Compound & Space group & Functional & Result \\
\hline
CsMnSn3O8 & P1 & r²SCAN+U & distance to the next valence band of its spin 0.99 eV \\
monoclinic AmSbO$_4$ & #14 & r²SCAN & computed least direct gap 0.72 eV; computed band gap with spin-orbit coupling 0.35 eV \\
Sr2InBiAs & P21/m & r²SCAN+rVV10 & electrons per atom (filled shells, In 5s) 1.3; band centre from the Fermi level (filled shells, In 5s) -5.61 eV; electrons per atom (filled shells, In 5p) 2.1; electrons per atom (filled shells, Bi 6s) 1.8; band centre from the Fermi level (filled shells, Bi 6s) -10.78 eV; electrons per atom (filled shells, Bi 6p) 3.9 \\
monoclinic HfTi$_3$Nb$_2$ & #12 & r²SCAN & largest spin moment within a sphere 0.81 μB \\
monoclinic CaLa$_2$HfO$_6$ & #14 & r²SCAN & electron effective mass 3.10 m_e \\
tetragonal Sm$_2$Mo$_2$O$_7$ & #88 & r²SCAN+U & net moment without 4f moments 4 μB per formula unit; magnetisation without 4f moments 0.33 T \\
monoclinic Au$_2$ZnIn & #11 & r²SCAN & states at the Fermi level per eV per atom of its element (Au 5d) 0.092; states at the Fermi level per eV per atom of its element (Zn 3d) 0.006; states at the Fermi level per eV per atom of its element (In 5s) 0.18; states at the Fermi level per eV per atom of its element (In 5p) 0.34 \\
Sc4NiC2 & Cmcm & r²SCAN & formation energy -0.5 eV/atom \\
hexagonal YCu$_3$Al$_2$ & #191 & r²SCAN & resistivity times mean free path along worst axis 12.0 ×10⁻¹⁶ Ω m² \\
W2MoSe2S4 & P3m1 & r²SCAN+rVV10 & electrons per atom (filled shells, W 5d) 4.9; band centre from the valence band top (filled shells, W 5d) -3.94 eV; electrons per atom (filled shells, Mo 4d) 5.3; band centre from the valence band top (filled shells, Mo 4d) -2.87 eV; electrons per atom (filled shells, Se 4p) 4.2; band centre from the valence band top (filled shells, Se 4p) -3.39 eV \\
Y2RhPt & P4/mmm & r²SCAN & computed band gap 0.0 eV \\
rhombohedral HfRh$_4$Al$_3$ & #166 & r²SCAN & colour CIELAB (L*) 73; colour CIELAB (a*) -2; colour CIELAB (b*) 7; colour CIELAB (C*) 8 \\